Relaxed structures from a DFT study of V on Zr's site at the coherent twin boundary through the cations on (111) in ZrN (Fm-3m)

They can include metastable forms and reference structures, such as a clean host or a free molecule. Learned potentials proposed many of the starting structures, and made any amorphous part.

A guest at one site (N126VZr125, net moment 2.1 μB), relaxed in r2SCAN:
252
Lattice="9.7285 0 0 -4.8643 8.4252 0 0 0 37.2119" pbc="T T T"
V 1.621 0.936 1.26
Zr 4.839 0.936 1.279
Zr 8.133 0.936 1.279
Zr 0.013 3.722 1.279
Zr 3.23 3.722 1.279
Zr 6.486 3.745 1.275
Zr -1.634 6.575 1.279
Zr 1.621 6.553 1.263
Zr 4.877 6.575 1.279
N 0.026 1.857 2.568
N 3.216 1.857 2.568
N 6.486 1.864 2.571
N -1.615 4.685 2.571
N 1.621 4.679 2.582
N 4.857 4.685 2.571
N -3.243 7.52 2.568
N -0.001 7.49 2.582
N 3.244 7.49 2.582
Zr 0.016 0.009 3.878
Zr 3.227 0.009 3.878
Zr 1.621 2.79 3.878
Zr 4.895 2.826 3.913
Zr 8.077 2.826 3.913
Zr 0.002 5.618 3.896
Zr 3.241 5.618 3.896
Zr 6.486 5.582 3.913
Zr 1.621 8.423 3.896
N 1.621 0.936 5.247
N 4.853 0.933 5.242
N 8.118 0.933 5.242
N 0.009 3.737 5.242
N 3.234 3.737 5.242
N -1.624 6.564 5.242
N 4.867 6.564 5.242
N 6.486 3.745 5.268
N 1.621 6.553 5.25
Zr 0.003 1.871 6.559
Zr 3.24 1.871 6.559
Zr 6.486 1.88 6.551
Zr -1.628 4.677 6.551
Zr 1.621 4.686 6.562
Zr 4.871 4.677 6.551
Zr -3.243 7.492 6.559
Zr 0.004 7.487 6.562
Zr 3.239 7.487 6.562
N -0.001 0 7.836
N 3.243 0 7.836
N 6.486 0.003 7.837
N -1.621 2.808 7.838
N 1.621 2.809 7.836
N 4.864 2.808 7.838
N -3.243 5.617 7.838
N -0.002 5.615 7.837
N 3.245 5.615 7.837
Zr 1.621 0.936 9.24
Zr 4.864 0.936 9.239
Zr 8.107 0.936 9.239
Zr 0 3.744 9.239
Zr 3.243 3.744 9.239
Zr 6.486 3.745 9.245
Zr -1.621 6.553 9.239
Zr 1.621 6.553 9.242
Zr 4.864 6.553 9.239
N 3.244 -0.001 10.643
N 6.486 -0.001 10.643
N 9.727 -0.001 10.643
N -1.62 2.808 10.643
N 1.621 2.81 10.643
N 4.863 2.808 10.643
N -3.243 5.618 10.643
N 0 5.617 10.643
N 3.242 5.617 10.643
Zr 0 1.872 11.923
Zr 3.243 1.872 11.923
Zr 6.486 1.872 11.923
Zr -1.621 4.681 11.923
Zr 1.621 4.681 11.926
Zr 4.864 4.681 11.923
Zr -3.243 7.489 11.923
Zr 0 7.489 11.926
Zr 3.243 7.489 11.926
N 1.621 0.936 13.232
N 4.864 0.937 13.233
N 8.107 0.937 13.233
N -0.001 3.744 13.233
N 3.244 3.744 13.233
N 6.486 3.745 13.232
N -1.622 6.552 13.233
N 1.621 6.553 13.233
N 4.865 6.552 13.233
Zr 0 0 14.585
Zr 3.243 0 14.585
Zr 6.486 0 14.586
Zr -1.622 2.808 14.586
Zr 1.621 2.808 14.585
Zr 4.864 2.808 14.586
Zr -3.243 5.617 14.586
Zr 0 5.617 14.586
Zr 3.242 5.617 14.586
N 0 1.872 15.908
N 3.243 1.872 15.908
N 6.486 1.872 15.908
N -1.621 4.681 15.908
N 1.621 4.681 15.908
N 4.864 4.681 15.908
N -3.243 7.489 15.908
N 0 7.489 15.908
N 3.243 7.489 15.908
Zr 1.621 0.936 17.221
Zr 4.864 0.936 17.221
Zr 8.107 0.936 17.221
Zr 0 3.745 17.221
Zr 3.243 3.745 17.221
Zr 6.486 3.745 17.221
Zr -1.621 6.553 17.221
Zr 1.621 6.553 17.221
Zr 4.864 6.553 17.221
N 0 0 18.55
N 3.243 0 18.55
N 6.486 0 18.551
N -1.622 2.809 18.551
N 1.621 2.808 18.55
N 4.865 2.809 18.551
N -3.243 5.616 18.551
N 0 5.617 18.551
N 3.243 5.617 18.551
Zr 0 1.872 19.881
Zr 3.243 1.872 19.881
Zr 6.486 1.873 19.881
Zr -1.622 4.681 19.881
Zr 1.621 4.68 19.881
Zr 4.864 4.681 19.881
Zr -3.243 7.489 19.881
Zr -0.001 7.489 19.881
Zr 3.243 7.489 19.881
N 1.621 0.936 21.195
N 4.864 0.936 21.194
N 8.107 0.936 21.194
N 0 3.745 21.194
N 3.243 3.745 21.194
N 6.486 3.745 21.194
N -1.621 6.553 21.194
N 1.621 6.553 21.195
N 4.864 6.553 21.194
Zr 0 0 22.516
Zr 3.243 0 22.516
Zr 6.486 0.001 22.516
Zr -1.621 2.808 22.516
Zr 1.621 2.808 22.516
Zr 4.864 2.808 22.516
Zr -3.243 5.617 22.516
Zr -0.001 5.616 22.516
Zr 3.244 5.616 22.516
N 0 1.872 23.869
N 3.243 1.872 23.869
N 6.486 1.872 23.869
N -1.622 4.681 23.869
N 1.621 4.681 23.869
N 4.864 4.681 23.869
N -3.243 7.489 23.869
N 0 7.489 23.869
N 3.243 7.489 23.869
Zr 1.621 0.936 25.177
Zr 4.864 0.936 25.178
Zr 8.107 0.936 25.178
Zr 0 3.744 25.178
Zr 3.243 3.744 25.178
Zr 6.486 3.745 25.178
Zr -1.622 6.553 25.178
Zr 1.621 6.553 25.177
Zr 4.865 6.553 25.178
N 0 0 26.46
N 3.243 0 26.46
N -1.621 2.808 26.459
N 1.621 2.808 26.46
N 4.864 2.808 26.459
N -3.243 5.617 26.459
N 0.001 5.617 26.459
N 3.242 5.617 26.459
N 1.621 8.424 26.459
Zr 0 1.872 27.862
Zr 3.243 1.872 27.862
Zr 6.486 1.872 27.863
Zr -1.621 4.681 27.863
Zr 1.621 4.681 27.862
Zr 4.864 4.681 27.863
Zr -3.243 7.489 27.862
Zr 0 7.489 27.862
Zr 3.243 7.489 27.862
N 0 0 29.266
N 3.243 0 29.266
N 6.486 0.001 29.266
N -1.622 2.809 29.264
N 1.621 2.809 29.266
N 4.865 2.809 29.264
N -3.243 5.616 29.264
N -0.001 5.616 29.266
N 3.244 5.616 29.266
Zr 1.621 0.936 30.547
Zr 4.863 0.939 30.543
Zr 8.108 0.939 30.543
Zr -0.002 3.742 30.543
Zr 3.245 3.742 30.543
Zr -1.625 6.552 30.543
Zr 1.621 6.553 30.535
Zr 4.867 6.552 30.543
Zr 6.486 3.745 30.551
N 0 1.873 31.856
N 3.243 1.873 31.856
N 6.486 1.867 31.852
N -1.617 4.683 31.852
N 1.621 4.684 31.853
N 4.86 4.683 31.852
N -3.243 7.489 31.856
N 0.003 7.488 31.853
N 3.24 7.488 31.853
Zr 0.003 0.001 33.21
Zr 3.24 0.001 33.21
Zr 6.486 0.004 33.212
Zr -1.622 2.809 33.206
Zr 1.621 2.805 33.21
Zr 4.865 2.809 33.206
Zr -3.243 5.616 33.206
Zr -0.003 5.615 33.212
Zr 3.246 5.615 33.212
N 1.621 0.936 34.532
N 4.855 0.937 34.533
N 8.116 0.937 34.533
N 0.003 3.736 34.533
N 3.239 3.736 34.533
N 6.486 3.745 34.53
N -1.627 6.56 34.533
N 1.621 6.553 34.513
N 4.87 6.56 34.533
Zr 6.486 1.868 35.838
Zr -1.618 4.683 35.838
Zr 1.621 4.7 35.821
Zr 4.861 4.683 35.838
Zr 0.016 7.48 35.821
Zr 3.226 7.48 35.821
Zr 0.011 1.866 35.856
Zr 3.232 1.866 35.856
Zr -3.243 7.502 35.856
N 0.021 0.012 37.177
N 3.222 0.012 37.177
N 6.486 0.006 37.168
N -1.62 2.807 37.163
N 1.621 2.784 37.177
N 4.863 2.807 37.163
N -3.243 5.619 37.163
N -0.005 5.614 37.168
N 3.248 5.614 37.168
